{"formula": "5-layer stack of WSe2 in AbA BcB CbC BaB AcA stacking", "case": "sites labeled bottom to top, uppercase for anions and lowercase for cations", "xc": "rev-vdW-DF2", "remark": "not checked against measurements", "lattice const. (fixed to the 1L value) [Å]": 3.299, "interlayer binding energy per van der Waals gap [meV/Å^2]": 22.63, "Δφ (electrostatic potential in vacuum, above minus below) [mV]": -159.8, "out-of-plane 2D polarisation (positive upwards) [pC/m]": -1.415}
{"formula": "R-type MoSe₂ homobilayer switching from AbA BcB to AbA CaC stacking by interlayer sliding", "case": "anion sites in capitals, lowest plane first, at a biaxial strain of -4%", "xc": "LDA", "remark": "not checked against measurements", "a (fixed at the monolayer value for the given strain) [Å]": 3.114, "change in the electrostatic potential offset (upper vacuum plateau minus lower) [mV]": 94.1, "2D switchable OOP polarization (half the absolute change in dipole moment per area) [pC/m]": 0.416, "barrier height along the sliding path [meV per unit cell]": 15.90, "sliding energy barrier per unit area [meV/Å^2]": 1.892, "peak shear stress between the layers [MPa]": 537}
{"formula": "4-layer stack of InSe in AbbA BccB CaaC AccA stacking", "case": "sites labeled bottom to top, uppercase for anions and lowercase for cations", "xc": "LDA", "remark": "not checked against measurements", "lattice const. (fixed to the 1L value) [Å]": 3.951, "Δφ (electrostatic potential in vacuum, above minus below) [mV]": -24.9, "out-of-plane 2D polarisation (positive upwards) [pC/m]": -0.220}
{"formula": "4-layer stack of BN in Ab Bc Ca Bc stacking", "case": "sites labeled bottom to top, uppercase for anions and lowercase for cations", "xc": "rev-vdW-DF2", "remark": "not checked against measurements", "lattice const. (fixed to the 1L value) [Å]": 2.509, "interlayer binding energy per van der Waals gap [meV/Å^2]": 21.13, "Δφ (electrostatic potential in vacuum, above minus below) [mV]": 141.0, "out-of-plane 2D polarisation (positive upwards) [pC/m]": 1.248}
{"formula": "R-type WS₂ homobilayer switching from AbA BcB to AbA CaC stacking by interlayer sliding", "case": "anion sites in capitals, lowest plane first, at a biaxial strain of -2%", "xc": "optB86b-vdW", "remark": "not checked against measurements", "a (fixed at the monolayer value for the given strain) [Å]": 3.105, "change in the electrostatic potential offset (upper vacuum plateau minus lower) [mV]": 100.2, "2D switchable OOP polarization (half the absolute change in dipole moment per area) [pC/m]": 0.443, "monolayer C11^2D [N/m]": 175.7, "monolayer C12^2D [N/m]": 35.7}
{"formula": "stack of α-In2Se3 (fourfold side down), α-In2Se3 (fourfold side up) and α-In2Se3 (fourfold side down) (bottom to top) in AbBcA BcAaB AbBcA stacking", "case": "sites labeled bottom to top, uppercase for anions and lowercase for cations", "xc": "LDA", "remark": "not checked against measurements", "lattice const. (fixed to the 1L value) [Å]": 3.982, "Δφ (electrostatic potential in vacuum, above minus below) [mV]": -1268.7, "out-of-plane 2D polarisation (positive upwards) [pC/m]": -11.233}
{"formula": "a bilayer of WSSe (Se-W-S from the bottom) on MoSSe (Se-Mo-S from the bottom) sliding from AbA BcB to AbA CaC stacking", "case": "sites lettered from the bottom, anions in capitals, strained to a common lattice", "xc": "optB86b-vdW", "remark": "not checked against measurements", "unit-cell parameter [Å]": 3.229, "change in the electrostatic potential offset (upper vacuum plateau minus lower) [mV]": 115.1, "2D switchable OOP polarization (half the absolute change in dipole moment per area) [pC/m]": 0.510}
{"formula": "antiparallel HfSe₂ homobilayer switching from AbC AcB to AbC BaC stacking by interlayer sliding", "case": "under a normal load of 4 GPa, stacking sequence read from the bottom, uppercase = anion", "xc": "optB86b-vdW", "remark": "not checked against measurements", "lattice const. (fixed to the 1L value) [Å]": 3.728, "change in the electrostatic potential offset (upper vacuum plateau minus lower) [mV]": -210.0, "2D switchable OOP polarization (half the absolute change in dipole moment per area) [pC/m]": 0.930, "monolayer C11^2D [N/m]": 73.1, "monolayer C12^2D [N/m]": 13.6}
{"formula": "antiparallel bilayer of MoS2 sliding from AbA BaB to AbA CbC stacking", "case": "sites labeled bottom to top, uppercase for anions and lowercase for cations", "xc": "optB86b-vdW", "remark": "not checked against measurements", "lattice const. (fixed to the 1L value) [Å]": 3.161}
{"formula": "stack of α-In2Se3-type In2S3 (fourfold side down), α-In2Se3-type In2S3 (fourfold side down) and α-In2Se3-type In2S3 (fourfold side up) (bottom to top) in AbBcA BaAcB AcBbA stacking", "case": "sites labeled bottom to top, uppercase for anions and lowercase for cations", "xc": "optB86b-vdW", "remark": "not checked against measurements", "lattice const. (fixed to the 1L value) [Å]": 3.882}
{"formula": "bilayer WSe₂ on monolayer MoSe₂ with the bottom-to-top stacking sequence AbA/BaB/AcA", "case": "stacking sequence read from the bottom up, capital letters denote anions, lattice-matched by strain", "xc": "optB86b-vdW", "remark": "not checked against measurements", "unit-cell parameter [Å]": 3.295, "interlayer binding energy per van der Waals gap [meV/Å^2]": 25.01, "Δφ (electrostatic potential in vacuum, above minus below) [mV]": -10.7, "out-of-plane 2D polarisation (positive upwards) [pC/m]": -0.095}
{"formula": "4-layer stack of GaSe in AbbA BccB CaaC AbbA stacking", "case": "sites labeled bottom to top, uppercase for anions and lowercase for cations", "xc": "rev-vdW-DF2", "remark": "not checked against measurements", "lattice const. (fixed to the 1L value) [Å]": 3.783, "interlayer binding energy per van der Waals gap [meV/Å^2]": 15.64, "Δφ (electrostatic potential in vacuum, above minus below) [mV]": -71.7, "out-of-plane 2D polarisation (positive upwards) [pC/m]": -0.635}